First-principles data

Within r2SCAN+rVV10, a (010)-oriented AlBN₂ surface in Pc, monoclinic (11.3 Å film) (remark: doubtful: it includes the strain energy of another functional's geometry) is found to have an E_surf of 2.66 J/m².
a (010)-oriented Ag₂HgSiSe₃Te surface in Cm, monoclinic (4.2 Å film) was studied in mBEEF (remark: doubtful: it includes the strain energy of another functional's geometry), where its E_surf equals 0.21 J/m².
Within r²SCAN, the (0001) facet of PdCu₃ intermetallic in P6₃/mmc, hexagonal (8.4 Å film) is found to have an E_surf of 1.55 J/m².
Within vdW-DF2, the (101) facet of TiAu₂ intermetallic in I4/mmm, tetragonal (9.5 Å film) (remark: doubtful: it includes the strain energy of another functional's geometry) is found to have an E_surf of 1.45 J/m².
The (010) surface of YbBr2 in Pnnm (6.8 Å film) was studied in r²SCAN, where its E_surf equals 0.30 J/m².
Within MACE-MPA-0 (machine-learned potential), the (112̄0) facet of IrRhCoNi intermetallic in R3m, rhombohedral (6.6 Å film) is found to have an E_surf of 2.42 J/m².
Within SevenNet-0 (machine-learned potential), the (11-20) surface of VCo2NiSi5 in P3m1 (5.6 Å film) (remark: doubtful: the cells may differ in a second way, such as a distortion that only some of them made, so their differences needn't come from the stated change) is found to have an E_surf of 1.42 J/m².
The (100) surface of InSnBi in I4mm (9.0 Å film) was studied in SOGGA (remark: doubtful: it includes the strain energy of another functional's geometry), where its E_surf equals 0.55 J/m².
The (100) facet of ScZrTi₂P₂ (scandium zirconium titanium phosphide) in I4mm, tetragonal (7.3 Å film) was studied in DFT-LDA (remark: doubtful: it includes the strain energy of another functional's geometry), where its E_surf equals 2.28 J/m².
Within GGA-PBEsol, the (001) facet of Zr₆NbRh₅ intermetallic in Immm, orthorhombic (20.6 Å film) is found to have an E_surf of 1.73 J/m².
The (10-10) surface of Ca3Pd2In3Ge in P-62m (19.7 Å film) was studied in r2SCAN+D3(BJ)-ATM, where its E_surf equals 1.03 J/m².
The (001) surface of CrAl8 in I4/mmm (7.8 Å film) was studied in PET-OMat-S (machine-learned potential), where its E_surf equals 1.13 J/m².
The (100) surface of CdZn4S4Se in I-4m2 (3.9 Å film) was studied in GGA-PBEsol, where its E_surf equals 0.39 J/m².
Within PET-OMat-S (machine-learned potential), a (100)-oriented Ag₂GeS₂Se surface in Cmc2₁, orthorhombic (5.9 Å film) is found to have an E_surf of 0.11 J/m².
Within MS0, the (100) facet of Ag₃Sn intermetallic in I4/mmm, tetragonal (6.3 Å film) (remark: doubtful: it includes the strain energy of another functional's geometry) is found to have an E_surf of 0.86 J/m².
Within r²SCAN, the (100) surface of Ga2Sn2Bi in P4/mbm (8.6 Å film) is found to have an E_surf of 0.34 J/m².
The (11-20) surface of TiV2NiSi2 in R-3m (7.4 Å film) was studied in r²SCAN, where its E_surf equals 1.60 J/m².
The (100) surface of BeCd3S4 in I-42m (8.4 Å film) was studied in DFT-LDA (remark: doubtful: it includes the strain energy of another functional's geometry), where its E_surf equals 1.38 J/m².
The (101̄1) facet of Y₂N (yttrium nitride) in R3̄m, rhombohedral (8.9 Å film) was studied in r²SCAN, where its E_surf equals 1.30 J/m².
Within GGA-PBEsol, the (001) facet of HfIn₂ intermetallic in I4₁/amd, tetragonal (20.1 Å film) is found to have an E_surf of 1.28 J/m².
The (010) surface of Ta5Sn in Cmmm (13.7 Å film) was studied in MS-B86bl (remark: doubtful: it includes the strain energy of another functional's geometry), where its E_surf equals 3.06 J/m².
The (110) facet of MnRh₂Ga intermetallic in Fm3̄m, cubic (6.3 Å film) was studied in PET-OMat-S (machine-learned potential), where its E_surf equals 1.77 J/m².
The (100) facet of U₂Ni₂Sn intermetallic in P4/mbm, tetragonal (10.0 Å film) was studied in DFT-LDA (remark: doubtful: it includes the strain energy of another functional's geometry), where its E_surf equals 1.92 J/m².
Within DFT-LDA, the (010) facet of Ca₃Mg₂In₃ intermetallic in Immm, orthorhombic (4.9 Å film) (remark: doubtful: it includes the strain energy of another functional's geometry) is found to have an E_surf of 0.71 J/m².
The (10-10) surface of YSeF in P63/mmc (10.5 Å film) was studied in HSE, where its E_surf equals 0.85 J/m².
Within r2SCAN+rVV10+SOC, the (100) facet of HfAg₃ intermetallic in P4/nmm, tetragonal (9.6 Å film) (remark: doubtful: it includes the strain energy of another functional's geometry) is found to have an E_surf of 1.73 J/m².
The (112̄0) facet of BaPd₂Ge (barium palladium germanide) in P6₃/mmc, hexagonal (4.4 Å film) was studied in PET-OMat-S (machine-learned potential), where its E_surf equals 0.70 J/m².
Within HSE12s, the (0001) surface of Ta2Mo3 in R-3m (4.6 Å film) (remark: doubtful: it includes the strain energy of another functional's geometry) is found to have an E_surf of 3.67 J/m².
Within SCAN+rVV10, the (100) facet of Ta₃Mo intermetallic in Pmma, orthorhombic (9.2 Å film) (remark: doubtful: it includes the strain energy of another functional's geometry) is found to have an E_surf of 2.87 J/m².
Within DFT-LDA, the (0001) facet of Mn₃Ni intermetallic in P6₃/mmc, hexagonal (7.8 Å film) (remark: doubtful: it includes the strain energy of another functional's geometry) is found to have an E_surf of 3.25 J/m².
The (100) facet of BaAuIn₂Si (barium gold indium silicide) in I4mm, tetragonal (6.9 Å film) was studied in GGA-PBEsol, where its E_surf equals 0.74 J/m².
The (010) facet of TiW intermetallic in Cmme, orthorhombic (4.5 Å film) was studied in GGA-PBEsol, where its E_surf equals 2.74 J/m².